Calculated properties

1. amorphous SiO2 with 4.1 F per nm², etch step (*O)2SiF2 + HF(g) → (*O)SiF3 + *OH (HF breaking the Si-O back bond; once the site has reacted with 1 HF), at the Si that starts bonded to F at 1.56, F at 1.57, O at 1.60 and O at 1.60 Å, whose 1.60 Å bond breaks, 1.45 nm² cell: HSE06-D3(BJ)//r2SCAN+rVV10 with a CCSD(T) cluster correction (remark: not checked against measurements; one patch of a glass that a learned potential made; one site of one small amorphous model; the surface is metastable, as it has a lower form) adsorption energy of the pre-reaction complex (negative if exothermic) -0.31 eV, reaction energy from separated reactants to product -0.34 eV
2. Si(100)-2×1 with both atoms of every dimer capped by a single H, reaction Si-H* + Cu(acac)2 → Si-Cu(acac)* + Hacac (ligand exchange on a hydrogen-ended surface), 1.18 nm² cell: HSE06-D3(BJ)//r2SCAN+rVV10 with a ωB97M-V cluster correction (remark: not checked against measurements) precursor-state adsorption energy before reaction (negative = bound) -0.81 eV, net reaction energy including product desorption, from separated reactants to separated products 0.53 eV, reaction energy excluding product desorption (separated reactants to adsorbed products) -0.30 eV, energy required to desorb the gaseous product 0.83 eV